[PBEsol ΔSCF on HSE06 geometries] amorphous Al2O3/amorphous InGaZnO4 heterostructure, Al atom (bonded to 3 O at 1.68 to 1.74 Å and 1 S at 2.21 Å; bonded to the added S; 2.2 Å into the amorphous Al2O3 from the interface) at an O vacancy with added S (charge 0; 0.3 Å into the amorphous Al2O3 from the interface) in a stack (remark: atoms' shifts narrowly missed their lab check; one small model of the interface; includes a wider rearrangement of the stack; the frozen core made Al's shifts 12% off in test molecules): Al 2p BE shift (reference: mean peak position inside the amorphous Al2O3, defect absent) = -0.25 eV, initial-state part of ΔE_B(Al 2p) w.r.t. the mean E_B of interior sites in amorphous Al2O3 with the defect absent = 0.00 eV, screening contribution to the Al 2p binding-energy shift with respect to the average inside the a-Al2O3 without the defect = -0.25 eV
[PBEsol ΔSCF on HSE06 geometries] amorphous Al2O3 on amorphous InGaZn4O7, Al atom (bonded to 4 O at 1.70 to 1.80 Å; 2.7 Å from the defect's centre; 1.4 Å into the amorphous InGaZn4O7 from the interface) at an O vacancy with added N (charge +2; spin moment 1 μB; 0.6 Å into the amorphous InGaZn4O7 from the interface) in a stack (remark: atoms' shifts narrowly missed their lab check; one small model of the interface; the mean of any spin-split line; includes a wider rearrangement of the stack; the frozen core made Al's shifts 12% off in test molecules): Al 2p BE shift vs. the same atom without the defect = 0.42 eV
[r2SCAN ΔSCF on HSE06 geometries] SiO2 on the polar faces of Al0.25Ga0.75N, Al atom (bonded to 1 F at 1.67 Å and 3 N at 1.86 to 1.89 Å; bonded to the added F; 0.9 Å into the Al0.25Ga0.75N from the interface at the metal face (0001) of Al0.25Ga0.75N) at a Ga dangling bond (backed by three N) with added F (charge 0; at the interface at the metal face (0001) of Al0.25Ga0.75N) in a stack (remark: atoms' shifts narrowly missed their lab check; one small model of the interface; the passivant doesn't stay bonded at the defect; the defect has rebonded away from its first site; the frozen core made Al's shifts 12% off in test molecules): Al 2p binding energy minus its average over interior sites of the Al0.25Ga0.75N without the defect = -0.41 eV
[HSE06 ΔSCF on r2SCAN geometries] zinc-blende ZnSe (F-43m), Al at the Zn position next to In at the Zn position, charge 0, atom: Al with 4 Se at 2.45 to 2.58 Å and 1 In at 2.76 Å, part of the defect (remark: such values missed their lab check, which had only other elements): Al 2p core-level binding energy shift relative to substitutional Al on the Zn site in charge state +1 = -0.79 eV
[HSE06 ΔSCF] amorphous Al2O3/amorphous In3GaZn2O8 heterostructure, Al atom (bonded to 1 F at 1.73 Å and 3 O at 1.77 to 1.80 Å; bonded to the added F; 1.3 Å into the amorphous Al2O3 from the interface) at an O vacancy with added H and F (charge +2; 1.5 Å into the amorphous Al2O3 from the interface) in a stack (remark: atoms' shifts narrowly missed their lab check; one small model of the interface; includes a wider rearrangement of the stack; the frozen core made Al's shifts 12% off in test molecules): Al 2p BE shift vs. the same atom without the defect = 0.78 eV
[HSE06 ΔSCF] Al2O3 on cation-terminated In0.5Ga0.5As(001), Al atom (bonded to 4 O at 1.71 to 1.80 Å; 1.8 Å from the defect's centre; 1.8 Å into the amorphous Al2O3 from the interface) at an O vacancy (charge 0; at the interface) in a stack (remark: atoms' shifts narrowly missed their lab check; one small model of the interface; the alloy is an ordered stand-in; includes a wider rearrangement of the stack; its carriers may lie in a trap of the stack's own; atoms move off their sites; the frozen core made Al's shifts 12% off in test molecules): Al 2p BE shift vs. the same atom without the defect = 0.64 eV
[PBEsol ΔSCF on HSE06 geometries] (0001) Al0.25Ga0.75N capped with Al2O3, Al atom (bonded to 5 O at 1.80 to 2.08 Å; 1.9 Å from the defect's centre; 2.9 Å into the amorphous Al2O3 from the interface at the Ga face (0001) of Al0.25Ga0.75N) at an O vacancy (charge 0; 3.0 Å into the amorphous Al2O3 from the interface at the Ga face (0001) of Al0.25Ga0.75N) in a stack (remark: atoms' shifts narrowly missed their lab check; one small model of the interface; the glass has partly ordered; the frozen core made Al's shifts 12% off in test molecules): Al 2p BE shift vs. the same atom without the defect = -0.58 eV, Al 2p chemical shift due to initial-state effects, relative to the same atom in the defect-free system = -0.06 eV, Al 2p chemical shift due to final-state effects, relative to the same atom in the defect-free system = -0.52 eV
[r2SCAN ΔSCF on HSE06 geometries] amorphous ZrO2/amorphous Al2O3 heterostructure, Al atom (bonded to 4 O at 1.84 to 1.87 Å; 1.7 Å from the defect's centre; 2.7 Å into the amorphous Al2O3 from the interface) at an O vacancy (charge 0; 1.1 Å into the amorphous Al2O3 from the interface) in a stack (remark: atoms' shifts narrowly missed their lab check; one small model of the interface; the frozen core made Al's shifts 12% off in test molecules): Al 2p BE shift (reference: mean peak position inside the amorphous Al2O3, defect absent) = -0.98 eV
[PBEsol ΔSCF on r2SCAN geometries] α-aluminum(III) oxide, Cl at the O position next to Y at the Al position, charge +1, atom: Al with 5 O at 1.78 to 2.01 Å and 1 Cl at 2.14 Å, 2.1 Å from the defect (remark: such values missed their lab check, which had only other elements): ΔBE(Al 2p) vs. defect-free bulk = 0.36 eV
[HSE06 ΔSCF] (0001) GaN capped with Al2O3, Al atom (bonded to 1 H at 1.61 Å and 3 O at 1.71 to 1.80 Å; bonded to the added H; 4.3 Å into the amorphous Al2O3 from the interface at the Ga face (0001) of GaN) at interstitial H (charge -1; 3.3 Å into the amorphous Al2O3 from the interface at the Ga face (0001) of GaN) in a stack (remark: atoms' shifts narrowly missed their lab check; one small model of the interface; the glass has partly ordered; includes a wider rearrangement of the stack; the frozen core made Al's shifts 12% off in test molecules): Al 2p BE shift vs. the same atom without the defect = -0.56 eV
[HSE06 ΔSCF on r2SCAN geometries] rock-salt magnesium monoxide, Al at the Mg position next to F at the O position, charge 0, atom: Al with 5 O at 1.92 to 2.22 Å, part of the defect (remark: such values missed their lab check, which had only other elements): Al 2p core-level binding energy shift relative to substitutional Al on the Mg site in charge state +1 = -2.40 eV
[HSE06 ΔSCF on r2SCAN geometries] cubic Y2O3 (Ia-3), Al on Y's site next to a vacancy of Y, charge -3, on the Y site with 6 O at 2.28 Å and the Y site with 6 O at 2.25 to 2.33 Å, atom: Al with 4 O at 1.77 to 1.87 Å, part of the defect (remark: such values missed their lab check, which had only other elements): Al 2p core-level binding energy shift relative to substitutional Al on the Y site in charge state 0 = -1.15 eV
[HSE06 ΔSCF on r2SCAN geometries] rhombohedral perovskite lanthanum aluminium oxide, Ti at the Al position, charge +1, atom: Al with 6 O at 1.88 to 1.91 Å, 3.8 Å from the defect (remark: such values missed their lab check, which had only other elements): ΔBE(Al 2p) vs. defect-free bulk = 0.10 eV
[r2SCAN ΔSCF on HSE06 geometries] Si3N4 on the polar faces of Al0.25Ga0.75N, Al atom (bonded to 1 H at 1.76 Å and 4 N at 1.93 to 1.98 Å; bonded to the added H; 5.8 Å into the Al0.25Ga0.75N from the interface at the metal face (0001) of Al0.25Ga0.75N) at interstitial H (charge -1; 5.1 Å into the Al0.25Ga0.75N from the interface at the metal face (0001) of Al0.25Ga0.75N) in a stack (remark: atoms' shifts narrowly missed their lab check; one small model of the interface; the frozen core made Al's shifts 12% off in test molecules): Al 2p BE shift vs. the same atom without the defect = -0.64 eV
[HSE06 ΔSCF on r2SCAN geometries] monoclinic hafnium(IV) oxide (P21/c), Al at the Hf position next to Ca at the Hf position, charge -3, atom: Al with 6 O at 1.82 to 2.17 Å, part of the defect (remark: such values missed their lab check, which had only other elements): Al 2p core-level binding energy shift relative to substitutional Al on the Hf site in charge state -1 = -0.70 eV
[r2SCAN ΔSCF on HSE06 geometries] Al2O3 on 4H-SiC(0001), Al atom (bonded to 3 O at 1.83 to 1.84 Å and 1 Al at 2.74 Å; 1.6 Å from the defect's centre; 4.3 Å into the amorphous Al2O3 from the interface at the Si face (0001) of 4H-SiC) at an O vacancy (charge 0; 2.9 Å into the amorphous Al2O3 from the interface at the Si face (0001) of 4H-SiC) in a stack (remark: atoms' shifts narrowly missed their lab check; one small model of the interface; the frozen core made Al's shifts 12% off in test molecules): Al 2p BE shift vs. the same atom without the defect = -1.10 eV